compound, space group, method, remark, calculated electronic band gap [eV], observed
tetragonal barium tungstate, -, G0W0 with spin-orbit coupling, -, 7.25, -
GaRuO4, P2/c, r²SCAN, -, 0.70, -
K2PdSe2, #71, HSE06, -, 1.66, -
AgBiTe2 (silver bismuth telluride), #160, HSE06, -, 0.95, "AgBiTe2 (rocksalt (B1), Fm-3m): band gap = 0.3 eV"
CsBi2CdO6, #2, HSE06, -, 1.70, -
TmCu4In, #216, PBE, 4f levels left out, 0.00, -
YHBr2, #194, HSE06, -, 4.59, -
LiPO3, Ibam, HSE06, -, 7.42, -
U2ReOs2, #63, r²SCAN, -, 0.00, -
Rb2PaTaSe6, #186, r²SCAN, -, 0.19, -
K2PtS2, #71, HSE06, -, 2.37, -
EuIr2B2, Fddd, r²SCAN, -, 0.00, -
KMg(CO3)(HCO3)·H2O, P1, PBE0, -, 6.95, -
KInS2, #166, DD-RSH-CAM with spin-orbit coupling, -, 3.53, -
Ba2LaVO6, Cmc21, HSE06, -, 4.32, -
PtSnS, #29, HSE06, -, 0.94, -